| Formula | Symmetry | Case | Method | Remark | Result |
|---|---|---|---|---|---|
| Zn4O3S | I-42m | (100) surface, 11.9 Å film | vdW-DF2 | - | ionization energy 5.16 eV |
| AsC₂Hf₄In | P-6m2 | (11-20) slab, thickness t = 8.3 Å | DFT-LDA | doubtful: it includes the strain energy of another functional's geometry | surface energy 2.47 J/m2 |
| Cl₃Cr₂F₂I₃Tl₄ | C2 | - | r²SCAN | - | hole mass (harmonic mean over directions) 1.829 m_e; largest spin moment on one atom 3.320 μB; energy of mixing from Tl2CrFCl3 and Tl2CrFI3 in the Immm structure -6.534 meV/atom |
| O₄VY | I4₁/amd | Cr replacing vanadium, 1 of 8 replaced | BEEF-vdW | - | net spin moment of the cell 0.997 μB; largest spin moment on one atom 0.884 μB |
| Be₃HgMg₂Te₆ | Cm | - | HSE | - | calculated band gap 1.75 eV |
| CsP₂RbZn₂ | P-3m1 | - | GGA-PBEsol | - | volume 26.4 Å³/atom |
| RhY₆Zn₅ | Cmmm | (010) slab, thickness t = 22.2 Å | GGA-PBEsol | - | density of states within about 0.2 eV of the Fermi level 0.778 states/eV per atom |
| BNi₂ | I4/mcm | Al replacing B, with 12.5% aluminum | r²SCAN | - | density of states within about 0.4 eV of the Fermi level 0.641 states/eV per atom |
| NbRhZr₂ | P4/mmm | - | GGA-PBEsol | - | energy of formation -0.39 eV/atom |
| GeN₄Y₂Zn | Pm | As replacing N (next to 2 Ge), 1 of 16 replaced | vdW-DF2 | - | calculated widest gap near the Fermi level 0.887 eV; calculated gap between filled and empty levels 0.887 eV |
| As₂CuZr₆ | P-62m | (10-10) slab, thickness t = 19.2 Å | HSE | - | work function 3.59 eV |
| Ge₃U | Pm-3m | (111) slab, thickness t = 4.8 Å | GGA-PBEsol | - | surface energy 1.51 J/m2 |
| Ni₆Si₄Ti | P-6m2 | - | HSEsol | - | volume 11.4 Å³/atom |
| Zr9Mo3PdRh5 | P-31m | close pair | HSE | doubtful: it includes the strain energy of another functional's geometry | interaction energy of the pair (negative for attraction) -0.003 eV |
| Cl₄Sr | P-1 | (100) slab, thickness t = 10.2 Å | GGA-PBEsol | - | surface energy 0.15 J/m2 |
| Mg4Ga2BiSbN8 | Pm | - | optPBE-vdW | doubtful: the gap is so narrow that the bands may be inverted | hole mass (harmonic mean over directions) 1.681 m_e |
| PtS₇Sn₃Te | R3m | - | LAK | doubtful: it includes the strain energy of another functional's geometry | energy of formation -0.42 eV/atom |
| GeV₇ | Pm-3 | Si replacing Ge, 1 of 4 replaced | r²SCAN+SOC | doubtful: it includes the strain energy of another functional's geometry | substitution energy -0.40 eV |
| Bi₂Ca₂O₇ | Imma | Sb replacing Bi (site 1 of 2), 1 of 8 replaced | HSE | doubtful: it includes the strain energy of another functional's geometry | substitution energy -2.61 eV |
| Pt₂Si | P31m | vanadium replacing Pt (4-fold site), 1 of 18 replaced | HSE | - | density of states within about 0.4 eV of the Fermi level 0.158 states/eV per atom; spin polarisation near the Fermi level 8.73 %; net spin moment of the cell 3.036 μB; largest spin moment on one atom 2.221 μB |
| Bi₄CoNi₃Zr₄ | P-43m | - | MACE-MPA-0 (machine-learned potential) | - | bulk modulus 124 GPa |
| AgGaZn₂ | P4/mmm | (110) slab, thickness t = 4.8 Å | GGA-PBEsol | - | surface energy 0.61 J/m2 |
| FeIn₅Y | P4/mmm | neutral antisite Y on the In sublattice (12-fold site), supercell size: 28 atoms | r²SCAN | - | density of states within about 0.4 eV of the Fermi level 0.426 states/eV per atom; net spin moment of the cell 0.000 μB; largest spin moment on one atom 2.665 μB |
| MgPPt₅ | P4/mmm | C replacing P, 1 of 4 replaced | GGA-PBEsol | - | density of states within about 0.4 eV of the Fermi level 0.470 states/eV per atom |
| Cu₃Mn₃Se₈ | R-3m | Fe replacing Cu (4-fold site), 1 of 6 replaced | OFR2 | - | density of states within about 0.4 eV of the Fermi level 0.585 states/eV per atom; spin polarisation near the Fermi level -0.18 %; net spin moment of the cell 18.9 μB; largest spin moment on one atom 2.963 μB |
| HfN₃Y₂ | I4/mmm | - | MS1 | doubtful: it includes the strain energy of another functional's geometry | energy of formation -1.76 eV/atom |
| AuFeO₆Sr₂ | R-3 | (11-20) slab, thickness t = 11.2 Å | HSE | not the ground state; doubtful | calculated band gap 0.62 eV |
| Al₆FeSi₂ | P-62m | (10-10) slab, thickness t = 5.8 Å | BEEF-vdW | - | calculated band gap 0.00 eV |
| Pt₃Zn₂ | R-3m | (10-11) slab, thickness t = 4.8 Å | GGA-PBEsol | - | work function 4.89 eV |
| CaAu4Cd2 | I4/mmm | (100) surface, 10.6 Å film | r²SCAN | - | work function 4.56 eV |
| ordered W₀.₇₅Mo₀.₂₅C | P-6m2 | - | optPBE-vdW | - | density of states within about 0.2 eV of the Fermi level 0.165 states/eV per atom |
| Pd₂Ti | I4/mmm | Na replacing Ti, 1 of 9 replaced | PET-OMAD-S (machine-learned potential) | - | substitution energy 2.81 eV |